Simulation summary

Within r2SCAN+rVV10, Fm-3m NaCl(100) on Ibam SiS2(010) is found to have a W_sep of 0.239 J/m2, a shortest nearest-neighbor distance across the interface of 2.98 Å and an interface dipole of 0.117 eV.
Within r2SCAN+rVV10, P63/mmc Nb2GaC(0001) covered by I4/mmm Pt2Si(112) is found to have a W_sep of 4.55 J/m2, a shortest nearest-neighbor distance across the interface of 2.53 Å and a ΔΦ (Pt2Si relative to Nb2GaC) of 0.540 eV.
Within r2SCAN+rVV10, Pnma Ru4Si3(001) covered by P-6m2 WC(10-11) is found to have a W_sep of 4.64 J/m2, a shortest nearest-neighbor distance across the interface of 2.02 Å and a ΔΦ (WC relative to Ru4Si3) of -0.381 eV.
Within r2SCAN+rVV10, Pm-3n V3Si(111) on Fm-3m Au(111), fit 4 is found to have a W_sep of 3.39 J/m2, a shortest nearest-neighbor distance across the interface of 2.54 Å and a ΔΦ (V3Si relative to Au) of -1.34 eV.